We ran r2SCAN+rVV10 with HSE06 band edges on Pd (001) on top of β-gallia-type Al₂O₃ (100) and found that its electron barrier is 3.11 eV.

When CaSnO₃ (No. 62) is calculated with r²SCAN, the formation energy is -2.5 eV/atom.

We ran HSE06 + spin-orbit coupling on GaAs0.5Sb0.5/Al0.375Ga0.625As0.625Sb0.375 on InP(001) and found that its electron barrier from the first layer into the second is 0.261 eV, its hole barrier from the first layer into the second is 0.220 eV, its calculated first layer's gap is 0.741 eV and its calculated second layer's gap is 1.22 eV.

We ran r2SCAN+rVV10 on an orthorhombic YGe₃ (001)/trigonal CaMg₂Sb₂ (0001) junction (remark: this method failed a lab check: work of separation) and found that its work of separation is 0.996 J/m².

When a cubic CuI (110)/cubic NbRuSb (110) junction is calculated with r2SCAN+rVV10, the work of separation is 1.55 J/m², the shortest distance across is 2.56 Å and the interface dipole is 0.222 eV.

When Pna21 MgSiN2(010) on I-42d CuInSe2(101) is calculated with r2SCAN+rVV10 with HSE06 band edges, the valence offset (film less substrate) is -1.41 eV and the conduction offset (film less substrate) is 3.44 eV.

When Fd-3m Ti2C(111) on Pmc21 AlGaN2(010) [wurtzite (10-10)] is calculated with r2SCAN+rVV10, the shortest distance across is 1.97 Å and the interface dipole is 0.440 eV.

We ran r2SCAN+rVV10 on Fm-3m MgSe(100) on Ibam SiS2(010), fit 2 and found that its work of separation is 0.385 J/m², its shortest distance across is 2.84 Å and its interface dipole is 0.698 eV.